First-principles data

| Compound | Case | Theory | Remark | ⁷¹Ga quadrupole coupling C_Q (eQV_zz/h) [MHz] | ηQ |
|---|---|---|---|---|---|
| amorphous InGaZnO4 (a-InGaZnO4) | Ga atom (neighbours O at 1.86, 1.87, 1.89, 1.92 and 2.13 Å; nearest metal Ga at 2.88 Å; 2.5 Å from the defect) at interstitial H (charge +1; as a hydroxyl; nearest metals Ga at 2.5 Å, In at 2.6 Å, In at 2.7 Å, In at 2.9 Å and Ga at 2.9 Å) | DFT-r2SCAN | such values missed their lab check; a learned potential made the glass; includes a lasting rearrangement of the glass | 9.2 | 0.31 |